DFT results

cubic YScRhZn (F-43m) by r2SCAN → yttrium 4d density of states at the Fermi energy per eV per yttrium atom 0.63, scandium 3d density of states at the Fermi energy per eV per scandium atom 0.61, rhodium 4d density of states at the Fermi energy per eV per rhodium atom 0.35, zinc 3d density of states at the Fermi energy per eV per zinc atom 0.013